DFT results

ordered Li$_4$OBr$_{1.5}$Cl$_{0.5}$ (Amm2); LAK (remark: doubtful: it includes the strain energy of another functional's geometry); energy of formation -2.0 eV/atom